Simulation summary

When the etch step *TiF2 + *O + HF(g) + H2O(g) → *TiF2-F + *O-H + H2O(g) (HF splitting its H-F bond over TiF2 and O, with H2O as the proton's relay) on fluorine-covered rutile TiO₂(110) slab with 5.2 atop and 5.2 bridge-site F atoms per nm² (at a site where one Ti atom starts bonded to O at 1.86, O at 1.90, O at 1.90, O at 2.02, F at 1.97, F at 1.97 Å, 1.15 nm² cell) is calculated with RPBE//r2SCAN+rVV10 (remark: not checked against measurements; a better way to the gas may need less; sensitive to the slab's thickness; the product is barely a minimum; the surface is metastable, as it has a lower form), the desorption energy of the volatile product is 0.09 eV. When an Y dopant on a Hf site adjacent to a N dopant on an O site in hafnium zirconate [#7] (an ordered alloy, in its lowest form at each charge) is calculated with r²SCAN (remark: not checked against measurements), the minimum eigenvalue of the elastic dipole tensor P(q = +2), electron chemical potential at the VBM (positive for a defect that expands the host) is 9.5 eV, the intermediate principal value of the elastic dipole tensor (positive = expansive) for charge state +2, Fermi level at the VBM is 19.6 eV and the maximum eigenvalue of the elastic dipole tensor Pij for q = +2 and EF = E_VBM (positive = expansive) is 20.9 eV. We ran ωB97M-V/C-PCM//B3LYP-D4 on the oxidation of the Ge–Si bond in Ge(SiH₃)₃-SiH₃ (a cluster model of SiGe) by aqueous H₂O₂ in the presence of HF (3 further explicit waters, etchant at 1 mol/L, its parts already together, multistep oxidation) (remark: this method missed its lab check; the change with temperature is unreliable; ωB97M-V's barriers for Ge and SiGe are far above those from measured etch rates) and found that its log10 of the Eyring rate constant per bond (s⁻¹) at 80 °C and 1 M preassociated etchant is -8.1. We ran r²SCAN on a single H atom inserted into amorphous W₃₆Si₁₄N₅₀ (in one cell, at the most stable site, with nearby atoms W 1.86, W 1.91, N 2.45 Å away) (remark: a learned potential made the glass) and found that its wavenumber of the lowest of three localised hydrogen modes in a rigid host is 797 cm^-1, its median of the three hydrogen vibration frequencies in the frozen-host approximation is 1201 cm^-1 and its wavenumber of the highest of three localised hydrogen modes in a rigid host is 1426 cm^-1. When a Ga atom (bonded to 5 O at 1.87 to 2.00 Å) in amorphous In-Ga-Zn oxide (In:Ga:Zn = 3:1:1) (defect-free, quenched sample 6) is calculated with HSE06 on r2SCAN geometries (remark: such values missed their lab check; a learned potential made the glass), the quadrupole interaction constant C_Q of the ⁷¹Ga nucleus is 6.9 MHz. We ran r2SCAN-D4//ωB97X-D3(BJ) on dissociative ionization of gaseous V(CMe3)Cl₃ by electron impact, giving neutral VCl₃, the tert-butyl cation and 2 outgoing electrons (remark: not checked against measurements) and found that its thermodynamic threshold (T = 0 K) is 8.51 eV. When a P dopant on a Ga site in AlGaSb₂ [#115] (an ordered alloy, in the growth that favours it most, with chemical potentials relative to the elements of -0.98 eV for P and -0.41 eV for Ga) is calculated with r2SCAN+rVV10 with HSE06 band edges (remark: not checked against measurements), the defect formation energy at the valence band maximum (q = +2) is 1.83 eV, the defect formation energy at the valence band maximum (q = +1) is 2.08 eV, the defect formation energy at the valence band maximum (q = 0) is 2.68 eV, the defect formation energy at the valence band maximum (q = -2) is 5.42 eV and the defect formation energy at mid-gap is 2.62 eV. We ran HSE06 on r2SCAN geometries on an O atom (bonded to 1 In, 1 Ga and 2 Zn at 1.87 to 2.10 Å) in a-InGaZnO (In:Ga:Zn = 3:2:1) (defect-free, quenched sample 8) (remark: such values missed their lab check; a learned potential made the glass) and found that its C_Q(¹⁷O) is 1.57 MHz. When an O atom (bonded to 3 Al at 1.77 to 1.88 Å; 2.3 Å from the defect's centre; 3.7 Å into the amorphous Al2O3 from the interface) at interstitial H (charge -1; 2.2 Å into the amorphous Al2O3 from the interface) in a stack of amorphous SiO₂ with an amorphous Al₂O₃ overlayer is calculated with PBEsol ΔSCF on HSE06 geometries (remark: atoms' shifts narrowly missed their lab check; one small model of the interface; includes a wider rearrangement of the stack), the O 1s core-level shift in the initial-state approximation, with respect to the same atom in the absence of the defect is 0.35 eV and the ΔEB^final(O 1s), screening term only, vs. the same atom without the defect is 0.10 eV. When a Zn atom (bonded to 4 O; 3.23 Å from the defect) at interstitial H (charge -1; as H on metal; nearest metals Zn at 1.6 Å, Zn at 1.8 Å, Zn at 3.1 Å, Zn at 3.2 Å and Ga at 3.3 Å) in gallium zinc oxide (amorphous, 1 Ga per 5 Zn) is calculated with HSE06 on r2SCAN geometries (remark: such values missed their lab check; a learned potential made the glass; usually not the lowest form at this charge), the ⁶⁷Zn NQCC (C_Q) is -19.8 MHz. We ran HSE06 on r2SCAN geometries on an O atom (bonded to 2 In and 1 Ga; 2.93 Å from the defect) at an O vacancy holding one H (charge -1; as H on metal; the missing O was bonded to 2 In and 2 Ga; nearest metals In at 1.9 Å, Ga at 1.9 Å, Ga at 2.1 Å, In at 2.6 Å and Ga at 3.5 Å) in indium gallium oxide (amorphous, 2 In per 1 Ga) (remark: such values missed their lab check; a learned potential made the glass; metals trap two of the electrons, and in HSE06 such forms are almost never as stable as charge +1) and found that its C_Q(¹⁷O) is 4.91 MHz. We ran r2SCAN+rVV10 on a shorted capacitor of tetragonal (P4mm) PbZr0.5Ti0.5O3 (001) between Ru(0001) electrodes (11 cation planes thick, ending in (Zr,Ti)O2, ordered alloy, hcp Ru strained to fit the film, abrupt single-domain model, at the interface that the polarization points away from) (remark: not checked against measurements) and found that its interfacial Ti–Ru contact density (Ti in the film, Ru in the electrode) is 12.6 per nm², its length of the shortest contact between titanium in the film and ruthenium in the electrode is 2.71 angstrom and its avg. contact length, film Ti to electrode Ru is 3.15 angstrom.